According to transition-state theory on HSE06-D3(BJ)//r2SCAN+rVV10, the reaction NH2N(CH3)2(g) → NH2* + N(CH3)2* (dissociative adsorption; NH2 goes to the In rest atom and N(CH3)2 to the In adatom) at an adatom and the nearest rest atom (bare In and bare In) on clean InN(0001)-(2×2) surface with In adatoms (surface supercell of 1.30 nm²) (remark: r2SCAN+rVV10 missed its lab check on barriers; its electronic state is in doubt; the surface has already gained unpaired spins) has a base-10 logarithm of the rate constant (s⁻¹) at 400 °C, with the adsorbed state as the initial state of 5.7, a base-10 logarithm of the rate constant (s⁻¹) at 550 °C, with the adsorbed state as the initial state of 7.2 and a base-10 logarithm of the rate constant (s⁻¹) at 700 °C, with the adsorbed state as the initial state of 8.2.